DFT results

formula & method & remark & result \\
\hline
lone cesium atom on a free-standing one-layer InSe membrane with one missing Se atom in the top face & rev-vdW-DF2 on r2SCAN+rVV10 geometries & the same calculation in r2SCAN+rVV10 missed its lab check; may not be converged & E$_{TS}$ (through-sheet penetration, free atom = 0) 0.73 eV; transition-state energy for passing through the sheet, relative to an adatom on the pristine sheet 2.65 eV \\
Zr (single atom) / free-standing pristine 1L 1T-PtS$_{2}$ & r2SCAN+rVV10 & this method missed its lab check; may not be converged & E$_{TS}$ (through-sheet penetration, free atom = 0) -5.02 eV; energy relative to bulk Zr at the transition state for passing through 0.93 eV \\
one O atom on free-standing graphene with a six-atom hole (one ring) whose 6 rim atoms are replaced by O & HSE06-D3(BJ) on r2SCAN+rVV10 geometries & r2SCAN+rVV10 missed the one such barrier measured; the top is that of leaving the landing site, not of the opening itself; changing places with one of the sheet's atoms may be far easier; partly strain, at r2SCAN+rVV10's lattice constant & relative energy ΔE at the permeation TS (vs. free atom) -0.08 eV; energy relative to ½ O$_{2}$ at the transition state for passing through 2.60 eV; energy relative to an adatom on the pristine sheet, at the transition state for passing through 1.52 eV \\
one Si atom on free-standing monolayer 1H-WS2 with one S vacancy in the upper face & rev-vdW-DF2 on r2SCAN+rVV10 geometries & r2SCAN+rVV10 missed the one such barrier measured; bonds of the sheet break open; partly strain, at r2SCAN+rVV10's lattice constant & relative energy ΔE at the permeation TS (vs. free atom) 0.67 eV; energy relative to an adatom on the pristine sheet, at the transition state for passing through 2.03 eV \\
single O atom on a freestanding 1H-WSe$_{2}$ monolayer with one Se vacancy in the top surface & r2SCAN+rVV10 & r2SCAN+rVV10 missed the one such barrier measured; the highest hop lies on one face, not in the crossing & relative energy ΔE at the permeation TS (vs. free atom) -0.88 eV; energy relative to ½ O$_{2}$ at the transition state for passing through 1.93 eV; energy relative to an adatom on the pristine sheet, at the transition state for passing through 1.50 eV \\
single Si atom on free-standing h-BN (monolayer), four-atom vacancy of one N and its three neighbours, 6 rim–H terminations & HSE06-D3(BJ) on r2SCAN+rVV10 geometries & r2SCAN+rVV10 missed the one such barrier measured; partly strain, at r2SCAN+rVV10's lattice constant & relative energy ΔE at the permeation TS (vs. free atom) 0.30 eV; energy relative to an adatom on the pristine sheet, at the transition state for passing through 1.08 eV \\